{"compound": "tantalum cluster (n = 6) on a monolayer WS2 support", "system": "most stable structure located, not reacted with the substrate", "method": "r2SCAN+rVV10", "remark": "this method missed its lab check; a much lower form may have been missed; rests on an intact structure that is metastable against reacting with the surface; the program warned about an electronic state", "energy to split into adsorbed clusters of 4 and 2 atoms [eV]": 6.03}
{"compound": "W_6/O-TiN(111) (full O layer on the next N sites)", "system": "most stable structure located, not reacted with the substrate", "method": "r2SCAN+rVV10", "remark": "this method missed its lab check; rests on an intact structure that is metastable against reacting with the surface; an idealized termination", "energy to split into adsorbed clusters of 4 and 2 atoms [eV]": 4.00, "energy to split into adsorbed clusters of 3 and 3 atoms [eV]": 4.75}